Simulation summary

Task: estimate the r²SCAN result for polar orthorhombic (Pca21) Hf0.5Zr0.5O2 with Ti on 6.25% of the cation sites (clamped to the polar phase's (001) plane at 0% biaxial strain, in its own lowest orientation, one quasi-random Hf15Zr15Ti2O64 cell) (remark: not checked against measurements).
Answer: shortest edge of the pseudocubic cell 5.031 Å, middle edge of the pseudocubic cell 5.065 Å and longest edge of the pseudocubic cell 5.265 Å

Q: What does B3LYP-D4/C-PCM with no outer waters give for [Sn(OH)(H2O)5]³⁺ dissolved in water (octahedral, spin multiplicity 1)?
A: The O-H bond length of the most positive H is 0.978 Å, the zero-point energy is 368.6 kJ/mol and the coordination number of Sn is 6.

Task: estimate the r2SCAN+rVV10 result for the etch step (*C)3Si(OH) + HCl(g) → (*C)3SiCl + H2O(g) (HCl replacing OH) on OH/4H-SiC(0001) (1 OH per surface Si site) (periodic slab with a lateral area of 0.98 nm²) (remark: on the hexagonally stacked one of this polytype's two terraces; the saddle may be that of another motion).
Answer: Si-Cl distance at the transition state (a bond that the reaction forms) 4.60 Å, O-H distance at the transition state (a bond that the reaction forms) 0.99 Å, Cl-H distance at the transition state (a bond that the reaction breaks) 2.00 Å and Si-O distance at the transition state (a bond that the reaction breaks) 3.77 Å

Task: estimate the scalar-relativistic ωB97M-V result for an isolated pair of neutral Be and B atoms (lowest electronic state found, relative to the separate atoms) (remark: not checked against measurements).
Answer: interaction energy (0.6 Å apart) 47.22 eV, interaction energy (0.7 Å apart) 32.05 eV, interaction energy (0.8 Å apart) 22.52 eV, interaction energy (0.9 Å apart) 15.70 eV, interaction energy (1 Å apart) 10.63 eV and interaction energy (1.1 Å apart) 7.003 eV

Task: estimate the ωB97X-D3(BJ) result for the reactant complex of the gas-phase oxidative addition Rh(acac)(CO) + HI → RhH(acac)I(CO) (singlet; acac: acetylacetonate).
Answer: entropy at 298 K and 1 bar relative to the separated reactants -139.7 J/(mol K) and total Hirshfeld charge on the first reactant's atoms -0.22 e

Q: What does DD-PBE0 on r2SCAN+rVV10 geometries give for rutile-type TiO2 ((100) film at -0.5% biaxial strain, space group Pnnm) (remark: not checked against measurements)?
A: The calculated band gap is 3.0 eV.

Q: What does r²SCAN give for (20-23)[1-210] STGB in hcp Re (remark: not checked against measurements)?
A: The work of separation to the crystal's plain, relaxed faces is 5.80 J/m² and the work of cleaving the perfect crystal on the boundary's planes is 7.29 J/m².

Task: estimate the r2SCAN ΔSCF on r2SCAN+rVV10 geometries result for a surface O atom (bonded to Si, and to Mo of the adsorbate; 0.1 Å above the adsorbate-free surface's top heavy atom) beside the adsorbed product of the step O-MoOCl3* + H2O → O-MoCl3(OH)2* (earlier: MoOCl4 binds at O-H and loses Cl as HCl) on (101) surface of α-cristobalite SiO2 with a single-silanol density of 4.9 nm⁻² (adsorption density 0.61 nm⁻²) (remark: its lab check passed, but had no case like this; the product may have lower forms).
Answer: core-level O 1s binding energy (from the vacuum level of the adsorbate-free surface, calibrated to one measured line) 537.69 eV, core-level O 1s binding-energy shift (relative to the substrate's own line) -0.28 eV, initial-state part of the O 1s shift (relative to the substrate's own line) 1.03 eV and final-state (screening) part of the O 1s shift (relative to the substrate's own line) -1.31 eV

Task: estimate the LAK on r2SCAN geometries result for a Ga atom (bonded to 4 O; 2.97 Å from the defect) at an O vacancy (charge 0; the missing O was bonded to 1 In and 3 Ga; nearest metals Ga at 1.3 Å, In at 2.2 Å, Ga at 2.4 Å, Ga at 3.0 Å and In at 3.5 Å) in In-Ga-O in the amorphous phase (In:Ga at. ratio 1:5) (remark: such values missed their lab check; a learned potential made the glass).
Answer: quadrupole coupling C_Q of ⁷¹Ga 13.4 MHz

Task: estimate the r2SCAN + Boltzmann transport with a constant relaxation time result for Y2Ni2In (Cmmm) (r2SCAN structure, axes c < a < b) (remark: this method missed its lab check on Hall coefficients for a constant mean free path; a component's sign depends on the scattering that is assumed; so anisotropic that a polycrystal's value can lie far from the mean).
Answer: ordinary weak-field Hall coefficient at 295 K (negative if electron-like) (field along a) -2.64 ×10⁻¹⁰ m³/C, ordinary weak-field Hall coefficient at 295 K (negative if electron-like) (field along b) -0.149 ×10⁻¹⁰ m³/C, ordinary weak-field Hall coefficient at 295 K (negative if electron-like) (field along c) -1.22 ×10⁻¹⁰ m³/C and ordinary weak-field Hall coefficient at 295 K (negative if electron-like) (averaged over directions) -1.34 ×10⁻¹⁰ m³/C

Q: What does scalar-relativistic Hartree-Fock give for an isolated neutral Sn–Pb atom pair (lowest electronic state found, classical scattering, repulsive part of the potential, vs. center-of-mass energy) (remark: not checked against measurements)?
A: The momentum-transfer cross section (at 100 eV) is 5.96 Å², the momentum-transfer cross section (at 300 eV) is 3.96 Å², the momentum-transfer cross section (at 1000 eV) is 2.31 Å² and the momentum-transfer cross section (at 3000 eV) is 1.29 Å².

Task: estimate the r2SCAN+rVV10 on rev-vdW-DF2 geometries result for an ordered monolayer of the thiol C8H18S (R-SH → RS* + ½ H2, R = octyl) on clean Cu(111) (surface density 5.21 molecules per nm², 2 in each cell) (remark: not checked against measurements).
Answer: work function of the uncoated surface 4.95 eV

Task: estimate the PBEsol ΔSCF on r2SCAN+rVV10 geometries result for a C atom (in C6H6N; bonded to H and 2 C; one of 4 alike) of the adsorbed product of the step OH* + aniline → NHPh* + H2O on hydroxylated m-ZrO2(-111) at a bridging OH coverage of 4.5 nm⁻² (adsorption density 0.75 nm⁻²) (remark: its lab check passed, but had no case like this; the product may have lower forms).
Answer: core-level C 1s binding energy (from the vacuum level of the adsorbate-free surface, calibrated to one measured line) 288.86 eV

Q: What does HSE06 ΔSCF on r2SCAN+rVV10 geometries give for a surface Si atom (bonded to Cl and 2 Si, and to C of the adsorbate; 1.8 Å below the adsorbate-free surface's top heavy atom) beside reacted MeCHO (inserted into a surface Si-Si bond) on Si(100)-(2×1), with one Cl on each dimer atom (coverage 0.85 per nm²) (remark: other products may be lower)?
A: The core-level Si 2p3/2 binding energy (from the vacuum level of the adsorbate-free surface, calibrated to one measured line) is 105.91 eV and the core-level Si 2p3/2 binding-energy shift (relative to the substrate's own line) is 0.84 eV.

Q: What does PW6B95-D3(BJ)//ωB97X-D3(BJ) give for the gas-phase reaction HfI4 + cyclo[NHSiH2NHSiH2] → Hf(cyclo[NSiH2NHSiH2])I3 + HI (second reactant: a molecular model of a silazane ring of two Si; surface modeled: silicon nitride) (remark: not checked against measurements; a structure keeps a stray imaginary mode)?
A: The activation enthalpy at 298 K (from separated reactants, singlet path) is 36.5 kJ/mol.

Q: What does RPBE//rev-vdW-DF2 give for the reaction cod* → cyclo[CH2CH2CHCHCH2CHCHCH]* + H* on Al-terminated θ-CuAl2(001) (cod: 1,5-cyclooctadiene) (remark: not checked against measurements)?
A: The reaction energy (each species adsorbed separately) is 0.51 eV.

Q: What does transition-state theory on r2SCAN+rVV10 give for the reaction O-H* + Ru(EtCp)2 → O-Ru(EtCp)* + EtCpH (Ru(EtCp)2 = bis(ethylcyclopentadienyl)ruthenium) at a full inhibitor layer of acetylacetone (enol) (bound by Hacac + OH* → C5H7O2* + H2O; 2.8 per nm²) on native cobalt oxide, modelled as wurtzite CoO(0001) with 5.7 bridging OH/nm² (A = 1.40 nm², P = 10 Pa) (remark: not checked against measurements; a higher saddle may lie on the way; an unconfirmed saddle; other bonds change too; with estimated vibrations)?
A: The log10 of the net rate per site in s⁻¹, ignoring competing reactions (150 °C) is -41.5, the log10 of the net rate per site in s⁻¹, ignoring competing reactions (250 °C) is -33.8 and the log10 of the net rate per site in s⁻¹, ignoring competing reactions (350 °C) is -28.5.

Q: What does HSE06 on r2SCAN geometries give for an O atom (neighbours Zn at 1.94 Å (which has 4 O), In at 2.07 Å (6 O), In at 2.18 Å (6 O), In at 2.34 Å (6 O); 3.59 Å from the defect) at an O vacancy (charge +2; the missing O was bonded to 2 Ga and 1 Zn; nearest metals Zn at 1.9 Å, Ga at 2.1 Å, Ga at 2.7 Å, In at 3.6 Å and Ga at 3.8 Å) in amorphous InGaZnO4 (remark: such values missed their lab check; a learned potential made the glass; includes a lasting rearrangement of the glass)?
A: The quadrupole coupling C_Q of ¹⁷O is -2.58 MHz and the field-gradient asymmetry η is 0.32.

Q: What does PBEsol ΔSCF on r2SCAN+rVV10 geometries give for an O atom (bonded to H and O; donating an H bond to O) of intact adsorbed H2O2 on hydroxylated (-111) surface of monoclinic HfO2 with 2.3 terminal and 2.3 bridging OH groups per nm² (adsorption density 0.76 nm⁻²) (remark: not checked against measurements; less sure, as electrons probably drifted into a level that the hole pulls down)?
A: The core-level O 1s binding-energy shift (relative to O bonded to H and O in gaseous H2O2) is -2.58 eV.

Q: What does r2SCAN + spin-orbit coupling + Boltzmann transport with a constant relaxation time give for Zr9Pt11 (I4/m) (r2SCAN structure) (remark: the same calculation in r2SCAN missed its lab check on Hall coefficients for a constant mean free path; the mean Hall coefficient's sign depends on the scattering that is assumed)?
A: The ordinary weak-field Hall coefficient at 295 K (negative if electron-like) (field along a) is -2.46 ×10⁻¹⁰ m³/C, the ordinary weak-field Hall coefficient at 295 K (negative if electron-like) (field along c) is -1.43 ×10⁻¹⁰ m³/C and the ordinary weak-field Hall coefficient at 295 K (negative if electron-like) (averaged over directions) is -2.12 ×10⁻¹⁰ m³/C.

Q: What does r²SCAN give for a Ru-for-Al substitution in niobium trialuminide (I4/mmm) (Al site, Wyckoff position 4d, Al3Ti-type (D0_22))?
A: The relaxation volume (256-site supercell) is 1.6 Å³, the distance from the defect atom to the nearest Al atom is 2.63 Å and the Bader charge of the Ru defect atom is -2.97 e.

Q: What does PBE0-D3(BJ)/SMD//B3LYP-D4 with 12 explicit outer waters give for the aqueous equilibrium [VOF(OH)2] + HF + H2O ⇌ [VOF2(OH)(H2O)2] (remark: not checked against measurements, and ωB97M-V/SMD's mean absolute error on binding constants is 1.8 log units; a species often fell apart among outer waters; a species may have a lower form)?
A: The log10 of the equilibrium constant at 25 °C is -3.5.

Q: What does ωB97M-V//ωB97X-D3(BJ) give for the appearance of Cl⁺ from gaseous GaHFCl under electron impact (co-products: GaHF + 2 e⁻) (remark: not checked against measurements)?
A: The thermochemical threshold energy at 0 K is 17.31 eV.

Task: estimate the harmonic transition-state theory on optB88-vdW//rev-vdW-DF2 result for the reaction SiHCl2* → SiHCl* + Cl* on Co/Si-terminated CoSi2(110) (remark: the same calculation in rev-vdW-DF2 missed its lab check on barriers).
Answer: log10 of the forward rate constant in s⁻¹ (200 °C) 9.8, log10 of the forward rate constant in s⁻¹ (300 °C) 10.4, log10 of the forward rate constant in s⁻¹ (400 °C) 10.8 and log10 of the backward rate constant in s⁻¹ (300 °C, per site at unit coverages) 10.1

Task: estimate the r2SCAN-D4//ωB97X-D3(BJ) result for gaseous Rh(SiH2Cl)Cl2.
Answer: energy of the singlet relative to the triplet 13.7 kJ/mol

Task: estimate the binary-encounter-Bethe (BEB) theory on Hartree-Fock orbitals with an ωB97M-V threshold result for gaseous HCS (name: thioformyl radical) (remark: not checked against measurements).
Answer: electron energy at the peak of the ionization cross section 66 eV

Task: estimate the rev-vdW-DF2 result for the reaction Al(CH3CH(CH2)CH3)F2* → AlF2* + CH3CH(CH2)CH3* on Al-terminated RuAl(100).
Answer: Al-C distance in the transition state (breaking bond) 3.43 Å, magnitude of the transition state's imaginary frequency (rigid slab) 57 cm-1, net Bader charge on the adsorbate in the transition state -1.85 e and zero-point correction to the forward barrier -0.07 eV

Task: estimate the ωB97X-D3(BJ) result for the transition state for the gas-phase protolysis reaction AlH(CH3)2 + HCl → AlH(CH3)Cl + CH4 (along the singlet reaction coordinate).
Answer: Al-C distance (breaking bond) 2.04 Å, Al-C Mayer bond order (breaking bond) 0.83, H-Cl distance (breaking bond) 1.41 Å, H-Cl Mayer bond order (breaking bond) 0.67, Al-Cl distance (forming bond) 2.49 Å and Al-Cl Mayer bond order (forming bond) 0.43

Q: What does transition-state theory on rev-vdW-DF2//r2SCAN+rVV10 give for the reaction Hf(NEtMe)4 → C12H31HfN4* + H* (by C-H scission; Hf(NEtMe)4 = tetrakis(ethylmethylamido)hafnium) at a full inhibitor layer of butanethiol (bound by BuSH → C4H9* + S* + ½ H2; 2.7 per nm²) on clean W(110) (A = 1.48 nm², P = 10 Pa) (remark: not checked against measurements; a product has no bond to the surface, and might desorb; assumes that the H is carried off; its electronic state is in doubt; the inhibitors move aside, over an unknown barrier; with estimated vibrations)?
A: The log10 of the net rate per site in s⁻¹, ignoring competing reactions (150 °C) is -7.8, the log10 of the net rate per site in s⁻¹, ignoring competing reactions (250 °C) is -7.8 and the log10 of the net rate per site in s⁻¹, ignoring competing reactions (350 °C) is -7.6.

Q: What does RPBE on r2SCAN+rVV10 geometries give for isolated gallium atom on a free-standing hexagonal BN monolayer with a quadruple vacancy, formed by removing one N atom and the three atoms bonded to it (remark: the same calculation in r2SCAN+rVV10 missed its lab check)?
A: The binding energy (at its deepest site, against the free atom, positive if bound) is 4.56 eV and the energy relative to an adatom on the pristine sheet (at its deepest site) is -4.63 eV.

Q: What does rev-vdW-DF2//r2SCAN+rVV10 give for the reaction [C6H17N2Si]* + HfCp2Cl2 → Cl* + [C6H17N2Si]Hf(C5H5)2Cl* (HfCp2Cl2 = dichlorobis(cyclopentadienyl)hafnium) at a full inhibitor layer of bis(dimethylamino)dimethylsilane (bound by SiMe2(NMe2)2 → SiC6H17N2* + ½ H2; 1.9 per nm²) on bare Ru(0001) (1.57 nm² cell) (remark: not checked against measurements)?
A: The reaction energy (from the separated reactants to the adsorbed products) is 0.46 eV.

Task: estimate the HSE06 on r2SCAN geometries result for an In atom (bonded to 5 O; 3.79 Å from the defect) at an O vacancy holding one H (charge +1; as H on metal; the missing O was bonded to 2 In and 2 Ga; nearest metals Ga at 1.8 Å, Ga at 2.1 Å, In at 2.5 Å, In at 2.5 Å and Zn at 3.2 Å) in In-Ga-Zn oxide (amorphous, 4:2:3 metal atomic ratio) (remark: such values missed their lab check, which had only other elements; a learned potential made the glass).
Answer: quadrupole coupling C_Q of ¹¹⁵In -161 MHz